Simulation summary

1. trigonal Y3PSb2 (P-3m1): AM05 formation energy -1.34 eV/atom
2. CuCo3Au3In3 (P3m1): PET-OMat-S (machine-learned potential) formation energy 0.09 eV/atom
3. tetragonal CsNa2PO4 (I-42m): r²SCAN formation energy -2.29 eV/atom
4. CuMoO4 (C2/c): HSE (remark: doubtful: it includes the strain energy of another functional's geometry) formation energy -1.54 eV/atom [observed: CuMoO4 (P-1): formation enthalpy = -225 kcal/mol (298 K)]
5. tetragonal MoRhNi2 (P4/mmm): r²SCAN formation energy -0.01 eV/atom
6. orthorhombic V5CrMn6 (Immm): LDA (remark: doubtful: it includes the strain energy of another functional's geometry) formation energy -0.25 eV/atom
7. cubic Pb2ErNbO6 (Fm-3m): MACE-MPA-0 (machine-learned potential) formation energy -2.36 eV/atom
8. tetragonal Rb4TaNb3N8 (P-4): r²SCAN formation energy -1.07 eV/atom
9. Pd2BiSbAs2 (P21): r²SCAN formation energy -0.29 eV/atom
10. rhombohedral TiNb2Ru4Al (R3m), R3m site ordering, fraction of unlike pairs = 25%: HSE (remark: doubtful: it includes the strain energy of another functional's geometry) formation energy -0.79 eV/atom
11. tetragonal SbSO (I4/mmm): MS0 formation energy -0.70 eV/atom
12. orthorhombic SrPbHf2O6 (Pmma), Pmma site ordering, fraction of unlike pairs = 33%: GGA-PBEsol formation energy -3.09 eV/atom
13. triclinic Li2SnI4 (P-1), ordered variant in P-1: PET-OMAD-S+D3(BJ) (machine-learned potential) formation energy -1.21 eV/atom
14. TiTcNiAl (F-43m): GGA-PBEsol formation energy -0.54 eV/atom
15. Cu3As (Pm-3n): HSE (remark: doubtful: it includes the strain energy of another functional's geometry) formation energy 0.01 eV/atom [observed: Cu3As (phase not stated): formation enthalpy = -2.8 kcal/mol (298 K)]
16. trigonal MgCdHg2Te4 (P3m1): HSE formation energy -0.54 eV/atom
17. triclinic C20H10Br8O4 (P-1): rVV10 formation energy -0.22 eV/atom
18. trigonal AlGa2N2P (P3m1): RPA@r2SCAN formation energy -0.63 eV/atom
19. tetragonal NbCo4Al5 (P4/mmm): OFR2 (remark: doubtful: it includes the strain energy of another functional's geometry) formation energy -0.55 eV/atom
20. cubic BaTiPb2O6 (F-43m): HSE formation energy -2.04 eV/atom
21. monoclinic Ba2Ca2Cd2AsPBi2 (Cm): SOGGA formation energy -0.83 eV/atom
22. triclinic C12H8N2S4 (P-1): r2SCAN+D3(BJ)-ATM formation energy 0.03 eV/atom
23. orthorhombic PtNi5Si6 (Pmm2): LDA formation energy -0.54 eV/atom
24. Zn3Cd5Se4Te4 (Cm): PET-OMat-S (machine-learned potential) formation energy -0.53 eV/atom